Q: What does LAK give for rock-salt zirconium monophosphide (remark: not checked against measurements)?
A: The G/A (ballistic) across (001) is 0.697 ×10¹⁵ S/m², the G/A (ballistic) across (110) is 0.794 ×10¹⁵ S/m², the G/A (ballistic) across (111) is 0.837 ×10¹⁵ S/m² and the orientation-averaged ballistic conductance per unit area is 0.789 ×10¹⁵ S/m².

Task: estimate the HSE06 hybrid DFT result for eta-MgZn2 [P63/mmc] (r2SCAN-optimized geometry).
Answer: G/A (ballistic) across (0001) 0.428 ×10¹⁵ S/m², G/A (ballistic) across (10-10) 0.455 ×10¹⁵ S/m², G/A (ballistic) across (11-20) 0.464 ×10¹⁵ S/m² and G/A (ballistic) across (10-11) 0.463 ×10¹⁵ S/m²

Q: What does r2SCAN + SOC give for intermetallic BaAg2 [P6/mmm] (r2SCAN-optimized geometry)?
A: The G/A (ballistic) across (0001) is 0.226 ×10¹⁵ S/m², the G/A (ballistic) across (10-10) is 0.347 ×10¹⁵ S/m², the G/A (ballistic) across (11-20) is 0.349 ×10¹⁵ S/m² and the G/A (ballistic) across (10-11) is 0.325 ×10¹⁵ S/m².

Task: estimate the r2SCAN meta-GGA result for the potassium mercury arsenide KHgAs [P63/mmc] (r2SCAN-optimized geometry) (remark: without dispersion, so weakly bound layers or chains may lie too far apart; its Fermi surface is small, so slight doping could change this greatly; it has a gap, or nearly one, in some functional, so may be no metal).
Answer: G/A (ballistic) across (0001) 0.00365 ×10¹⁵ S/m², G/A (ballistic) across (10-10) 0.0207 ×10¹⁵ S/m², G/A (ballistic) across (11-20) 0.0207 ×10¹⁵ S/m² and G/A (ballistic) across (10-11) 0.0193 ×10¹⁵ S/m²

Q: What does r2SCAN + SOC give for intermetallic Zr2Au [I4/mmm] (r2SCAN-optimized geometry) (remark: the lattice has imaginary phonons at 295 K in one or more functionals)?
A: The G/A (ballistic) across (001) is 0.351 ×10¹⁵ S/m², the G/A (ballistic) across (100) is 0.382 ×10¹⁵ S/m², the G/A (ballistic) across (110) is 0.370 ×10¹⁵ S/m², the G/A (ballistic) across (101) is 0.377 ×10¹⁵ S/m² and the G/A (ballistic) across (111) is 0.370 ×10¹⁵ S/m².

Task: estimate the DFT (PBEsol) result for the lanthanum platinum silicide LaPt2Si2 [P4/nmm] (r2SCAN-optimized geometry).
Answer: G/A (ballistic) across (001) 0.330 ×10¹⁵ S/m², G/A (ballistic) across (100) 0.694 ×10¹⁵ S/m², G/A (ballistic) across (110) 0.681 ×10¹⁵ S/m², G/A (ballistic) across (101) 0.654 ×10¹⁵ S/m² and G/A (ballistic) across (111) 0.658 ×10¹⁵ S/m²

Task: estimate the r2SCAN meta-GGA result for the zirconium copper silicide ZrCuSi2 [P4/nmm] (r2SCAN-optimized geometry).
Answer: G/A (ballistic) across (001) 0.371 ×10¹⁵ S/m², G/A (ballistic) across (100) 0.543 ×10¹⁵ S/m², G/A (ballistic) across (110) 0.498 ×10¹⁵ S/m², G/A (ballistic) across (101) 0.534 ×10¹⁵ S/m² and G/A (ballistic) across (111) 0.499 ×10¹⁵ S/m²

Q: What does HSE06 hybrid DFT give for the scandium rhodium carbide Sc3RhC4 [Immm] (r2SCAN-optimized geometry with lattice parameters a < b < c) (remark: the lattice has imaginary phonons at 295 K in one or more functionals)?
A: The G/A (ballistic) across (001) is 0.105 ×10¹⁵ S/m², the G/A (ballistic) across (100) is 0.517 ×10¹⁵ S/m², the G/A (ballistic) across (010) is 0.501 ×10¹⁵ S/m², the G/A (ballistic) across (110) is 0.487 ×10¹⁵ S/m², the G/A (ballistic) across (101) is 0.500 ×10¹⁵ S/m² and the G/A (ballistic) across (011) is 0.474 ×10¹⁵ S/m².